First-principles data

Formula; System; Functional; Remark; Result
reaction Ru(dmbd)(CO)3* → Ru(dmbd)(CO)2* + CO* on Al-terminated RuAl(100) precovered with 16.1 H per nm²; 1.61 nm² cell, dmbd: 2,3-dimethylbutadiene; rev-vdW-DF2; "the barrier may be too high, as the path starts above the reactants' lowest state; the saddle has no imaginary mode on a rigid slab"; "breaking Ru-C bond distance at the TS 2.85 angstrom; total net Bader charge of the adsorbed species in the TS geometry -2.36 e; ZPE(TS) − ZPE(reactant state) -0.04 eV"
the reaction Ru(EtCp)(dmpd)* → Ru(dmpd)* + (EtCp)* on Ru(10-15) precovered with 5.9 O per nm²; 1.69 nm² cell, dmpd: 2,4-dimethylpentadienyl; rev-vdW-DF2; "the barrier may be far too high, as the path may not begin at the reactant's lowest pose; the layer rearranges into a higher form than its reference, and a lower one may exist; the search may have missed a lower arrangement of the layer"; "breaking Ru-C bond distance at the TS 2.81 angstrom; absolute value of the transition-state imaginary frequency, frozen slab 80 cm^-1; total net Bader charge of the adsorbed species in the TS geometry -0.06 e; ZPE(TS) − ZPE(reactant state) -0.11 eV"